According to r2SCAN, neutral V_Mg (site 1 of 3) in Mg3Cd2HgS6 (Cm, no. 8) (36-site supercell, all Δμ = 0 relative to the elemental phases) has a formation energy E_f of 6.5 eV. According to r²SCAN+D3(BJ), neutral V_F in Ca3SnF2 (Cmcm, no. 63) (24-site supercell, all Δμ = 0 relative to the elemental phases) has a formation energy E_f of 6.8 eV. According to r2SCAN, neutral V_Bi in Sr2Bi2O5 (P21/c, no. 14) (36-site supercell, all Δμ = 0 relative to the elemental phases) has a formation energy E_f of 5.2 eV. According to PBEsol, neutral Zn_Co (next to 4 Co and 6 Zn) in CaCo5Zn7 (C2, no. 5) (26-site supercell, all Δμ = 0 relative to the elemental phases) has a formation energy E_f of -0.4 eV.